1. tetragonal La4PTe3 in I4/mmm, no. 139: DFT (LDA) (remark: doubtful: it includes the strain energy of another functional's geometry) formation energy -1.57 eV per atom
2. Y2C3 in I-43d, at 16 GPa: DFT (r2SCAN) density of states within about 0.4 eV of the Fermi level 0.331 states/eV per atom